PBE0-D3(BJ)/SMD//B3LYP-D4 predicts that the aqueous cleavage of the Sn-O bond of Sn(OH)3-OSn(OH)3 (a cluster model of SnO2) by HBr (3 further explicit waters, etchant at 1 mol/L, its parts already together, a path on which the metal first binds the new group) (remark: this method missed its lab check; the metal has fewer neighbors than in many solids, so may react far more easily than its film; the metal may hold too few waters; ωB97M-V's barriers on metals are below measured ones; forms with a further bridge, which can be much lower, were left out) has a largest free energy barrier at 25 °C measured from the reactants or any preceding minimum of 43.9 kJ mol⁻¹ and a log10 of the Eyring rate constant per bond (s⁻¹) at 25 °C and 1 M preassociated etchant of 5.1.
LC-ωPBE-D3(BJ)/SMD//B3LYP-D4 gives the reaction of the F⁻ anion with Si(OH)3–OSiH3 (model compound for SiO2) that cleaves the Si–O linkage in water (2 additional explicit H₂O, etchant at 1 mol L⁻¹, associative reaction path) (remark: this method missed its lab check) a largest free energy barrier at 25 °C measured from the reactants or any preceding minimum of 51.3 kJ mol⁻¹ and a decadic logarithm of the Eyring–Polanyi rate per bond in s⁻¹ at 25 °C with etchant at 1 mol dm⁻³ of 3.8.